DFT results

formula & space group & case & method & volume [Å³/atom] \\
\hline
Mo2WTaSi8 & Cmm2, orthorhombic & at 3 GPa & DFT-PBE & 13.7 \\